Compound	System	Functional	Remark	Relative stacking energy (reference: AbA Bc) [meV per unit cell]	Distance from the top atomic plane of the lower layer to the bottom atomic plane of the upper layer [Å]
bilayer of boron phosphide on WSSe (Se-W-S from the bottom) in AbA Ab stacking	sites lettered from the bottom, anions in capitals, strained to a common lattice	optB86b-vdW	not checked against measurements; sensitive to the choice of valence shells	45.32	3.605